Simulation summary

Crystal & System & Theory & Remark & Shortest bond length between an S atom of the adsorbate and an Ti atom of the surface [Å] \\
\hline
EtSH adsorbed on TiN(111), with a full layer of O in the places of the next N & adsorbed without dissociation, 1.08/nm² & vdW-DF2 & the slab relaxes otherwise than in r2SCAN+rVV10; an idealized termination & 2.58 \\